PBE0-D3(BJ)/SMD//B3LYP-D4 predicts that the aqueous cleavage of the Si-O bond of SiF3-OAs(OH)2 (a cluster model of arsenic-doped oxide) by water (helped by H3PO4) (3 extra explicit H2O, [etchant] = 1 M, associative pathway) (remark: this method missed its lab check) has a G_rel of the 3rd intermediate (adduct, T = 25 °C, zero at isolated reactants) of 22.5 kJ/mol and a ΔG of the product complex vs. separated reactants (25 °C) of 27.9 kJ/mol. PBE0-D3(BJ)/SMD//B3LYP-D4 predicts that the aqueous cleavage of the Si-N bond of Si(OH)3-NHSiH3 (a cluster model of silicon nitride) by HO2⁻ (keeping its O-O bond) (3 extra explicit H2O, [etchant] = 1 M, associative pathway) (remark: this method missed its lab check) has a G_rel of the 3rd intermediate (adduct, T = 25 °C, zero at isolated reactants) of 22.3 kJ/mol and a ΔG of the product complex vs. separated reactants (25 °C) of -26.5 kJ/mol.